Simulation summary

* Hf4TiSnS12 in P-1: vdW-DF-cx energy of mixing from Hf2SnS6 and Hf2TiS6 in the C2/m structure 14.48 meV/atom
* Pt$_3$Se$_4$Te$_2$ in P3m1, two-dimensional structure, thickness of 2 layers: DFT-LDA density of states within about 0.2 eV of the Fermi level 0.307 states/eV per atom
* Zn$_4$TeS$_2$Se in Pm: r2SCAN meta-GGA (remark: doubtful: it includes the strain energy of another functional's geometry) energy of mixing from Zn4S3Se and Zn4Te3Se in the Amm2 structure 43.92 meV/atom
* TiMo$_3$CN$_3$ in P3m1, substitutional B on the N site (site 2 of 6), dopant: B, 16.7%: GGA-PBEsol density of states within about 0.4 eV of the Fermi level 0.477 states/eV per atom